Calculated properties

Task: estimate the PET-OMat-S (machine-learned potential) result for Ruddlesden-Popper Sr3Fe2O6 (remark: not the ground state).
Answer: lowest optical phonon at the zone centre (negative if imaginary) 82.92 cm⁻¹